Calculations on Ga3InAs4 on +0%-strained GaAs (anion first) with LDA (remark: positive if it keeps its carrier in the second material) yield a conduction band offset of -0.183 eV.